Computed values

We ran r2SCAN+rVV10 with HSE06 band edges on a S_i center in 2H-MoS2 [P6_3/mmc] (Δμ at the growth limit of lowest defect ΔH_f) (remark: further charges may be stable) and found that its formation energy (charge 0, Fermi level at VBM) is 3.03 eV, its formation energy (charge -1, Fermi level at VBM) is 5.09 eV and its formation energy (charge -2, Fermi level at VBM) is 6.33 eV.